First-principles data

compound, symmetry, system, functional, remark, formation energy [eV]
tetragonal InN3ScY, No. 107, "neutral Sc monovacancy, 30-atom supercell, referenced to the pure elements", PET-OMat-S (machine-learned potential), -, 8.13
MoS6W2, -, "neutral S monovacancy (next to 2 Mo and 1 W) in a sheet, 27-atom supercell, referenced to the pure elements", PET-OMat-S (machine-learned potential), -, 2.90
B3 beryllium selenide, -, "neutral Se monovacancy, 54-site supercell, μ_Be at the Be-rich limit", DFT-PBEsol, -, 3.19
monoclinic ordered BiSbSe1.5Te1.5, No. 8, "neutral Sb monovacancy (site 2 of 2), 30-atom supercell, referenced to the pure elements", PBE+D3, doubtful: it includes the strain energy of another functional's geometry, 2.02
trigonal ordered Hf0.75Zr0.25S2, No. 164, "neutral H at an interstitial site, 36-atom supercell, referenced to the pure elements", PET-OMat-S (machine-learned potential), doubtful: it includes the strain energy of another functional's geometry, 0.66
rhombohedral ordered TiPtGe0.5Si0.5, No. 160, "neutral Ti antisite on the Pt site (next to 3 Ge, 1 Si and 4 Ti), 24-atom supercell, referenced to the pure elements", DFT-PBE, doubtful: it includes the strain energy of another functional's geometry, 4.62
trigonal Ge2SbScTe5, No. 156, "neutral Ge monovacancy (site 1 of 2), 36-atom supercell, referenced to the pure elements", rev-vdW-DF2, -, 0.50
Tl2As2SnS6, P-3, "neutral Tl vacancy, 33-atom cell, from the pure elements", DFT-PBE, -, 1.65